{"formula": "rupture of the Si–Cl bond in SiH3-Cl on reaction with F⁻ in aqueous medium", "case": "extra explicit waters: 3, etchant: 1 M, mechanism: associative", "xc": "PBE0-D3(BJ)/SMD//B3LYP-D4", "remark": "this method missed its lab check; no saddle was found, so a constrained structure stands in for it; in ωB97M-V/SMD it lies below a neighboring minimum, so is no barrier from that side", "Gibbs free energy of the first transition state (Si-F bond formation) relative to the separated reactants at 25 °C [kJ mol⁻¹]": 28.7}
{"formula": "the aqueous cleavage of the Si-Si bond of SiH(OSiH3)(SiH3)-SiH3 (a cluster model of silicon's native oxide) by HF2⁻", "case": "3 further explicit waters, etchant at 1 mol/L, associative path", "xc": "ωB97M-V/C-PCM//B3LYP-D4", "remark": "this method missed its lab check; no saddle was found, so a constrained structure stands in for it", "Gibbs free energy of the first transition state (Si-F bond formation) relative to the separated reactants at 25 °C [kJ mol⁻¹]": 83.9}
{"formula": "reaction in which OH⁻ cleaves the B–O bond of the borosilicate glass model fragment BF2-OSi(OH)3 in an aqueous medium", "case": "extra explicit waters: 3, etchant: 1 M, mechanism: associative", "xc": "ωB97M-V/C-PCM//B3LYP-D4", "remark": "this method missed its lab check; no saddle was found, so a constrained structure stands in for it", "G_rel of the 1st TS (B–O formation with 2-fold H transfer, 25 °C, separated reactants as reference) [kJ mol⁻¹]": -27.7, "Gibbs free energy of TS2 (B–O bond cleavage) relative to the separated reactants at 25 °C [kJ mol⁻¹]": -20.0}
{"formula": "GeH(GeH3)F-H + H2O2 reaction (Ge–H oxidation, aqueous, Ge cluster model)", "case": "3 more waters included explicitly, 1 mol dm⁻³ etchant, oxidation proceeds stepwise", "xc": "PBE0-D3(BJ)/SMD//B3LYP-D4", "remark": "this method missed its lab check; in ωB97M-V/SMD it lies below a neighboring minimum, so is no barrier from that side", "G_rel of the 1st TS (Ge–O formation with 2-fold H transfer, 25 °C, separated reactants as reference) [kJ mol⁻¹]": 59.8}
{"formula": "aqueous cleavage of the Si-O bond of Si(CH3)3-OSi(OH)3 (a cluster model of a silylated oxide or low-k film) by HF", "case": "extra explicit waters: 3, etchant: 1 M, mechanism: associative", "xc": "ωB97M-V/C-PCM//B3LYP-D4", "remark": "this method missed its lab check; in ωB97M-V/SMD it lies below a neighboring minimum, so is no barrier from that side", "G_rel of the 1st TS (Si–F formation with 2-fold H transfer, 25 °C, separated reactants as reference) [kJ mol⁻¹]": 117.7, "Gibbs free energy of TS2 (Si–O bond cleavage with 2 H transfers) relative to the separated reactants at 25 °C [kJ mol⁻¹]": 116.9}
{"formula": "the aqueous cleavage of the Si-O bond of Si-OH at a corner of the cube Si8O12, whose other corners bear H (a cluster model of SiO2) by HF2⁻", "case": "3 further explicit waters, etchant at 1 mol/L, associative path", "xc": "ωB97M-V/C-PCM//B3LYP-D4", "remark": "this method missed its lab check; in ωB97M-V/SMD it lies below a neighboring minimum, so is no barrier from that side", "free energy of TS1 (Si–F formation with H transfer) relative to the isolated reactants at 25 °C [kJ mol⁻¹]": 7.7}
{"formula": "Ge-H cleavage reaction between the OH⁻ anion and SiGe in aqueous media (cluster model: Ge(SiH3)2F-H)", "case": "extra explicit waters: 3, etchant: 1 M, mechanism: associative", "xc": "r2SCAN-D4/SMD//B3LYP-D4", "remark": "this method missed its lab check; in ωB97M-V/SMD it lies below a neighboring minimum, so is no barrier from that side", "G_rel of the 1st TS (Ge–O formation with 2-fold H transfer, 25 °C, separated reactants as reference) [kJ mol⁻¹]": 24.6}
{"formula": "hydrolytic cleavage of the silicon–oxygen bond of the SiO2 model compound SiF3-OSi(OH)F2 by H2O in an aqueous medium", "case": "microsolvated by 3 additional waters, in pure water, associative channel", "xc": "PBE0-D3(BJ)/SMD//B3LYP-D4", "remark": "this method missed its lab check; no saddle was found, so a constrained structure stands in for it; in ωB97M-V/SMD it lies below a neighboring minimum, so is no barrier from that side", "Gibbs free energy of the first transition state (Si-O bond formation) relative to the separated reactants at 25 °C [kJ mol⁻¹]": 7.8}